First-principles data

compound  space group  method  optical reflectivity R at 450 nm [%]  optical reflectivity R at 550 nm [%]  optical reflectivity R at 633 nm [%]  optical reflectivity R at 650 nm [%]
YTaCo  P4/nmm  r2SCAN  52  47  50  50
Sr$_2$Pd$_2$Ag  Immm  r2SCAN  43  44  46  47
SrAu$_4$Ga  Cmcm  r2SCAN  67  74  74  74
alpha′-Ag$_3$In  Pm-3m  r2SCAN  68  85  86  87
La3TaPd12  P4/mmm  r2SCAN  51  52  52  52
ScFeRh$_2$  P4/mmm  r2SCAN  54  52  59  59
ScNi$_2$B$_2$  C2/c  r2SCAN  44  49  51  51
Ti$_3$NiRh$_2$Ga$_3$  P-62m  r2SCAN  57  55  55  54